HSE06 gives In3BiNa4O8 (space group R-3m) a calculated energy gap including spin-orbit interaction of 2.44 eV.